Formula; Symmetry; System; Functional; Result
triclinic ordered ZrBr2.5Cl1.5; P1; -; PBE+D3(BJ); average distance between each Br atom and its closest neighbour 2.549 Å
(001)-oriented tetragonal IrPt4 surface; I4/m; d_slab = 5.9 Å; PBE; work function 5.65 eV